First-principles data

| Formula | Symmetry | Functional | Remark | net magnetic moment μ [Bohr magnetons per atom] |
|---|---|---|---|---|
| GeBrCl | C2/m, #12 | rev-vdW-DF2 | - | 0.00 |
| sodium borofluoride | P3₁21, #152 | DFT-r2SCAN | - | 0.00 |
| Fe₄RhP | P3̄m1, #164 | DFT-r2SCAN | - | 1.85 |
| Li2Nd2CS2 | R-3m | DFT-PBE | 4f moments left out | 0.00 |
| CsRh₂Sb₂ | I4/mmm, #139 | r2SCAN+rVV10 | - | 0.00 |
| K2UTcO6 | Fm-3m | r2SCAN+U | - | 0.00 |
| KTcO(AsO₄) | C2/c, #15 | DFT-r2SCAN | - | 0.00 |
| V₂MoB₄ | Immm, #71 | DFT-r2SCAN | - | 0.00 |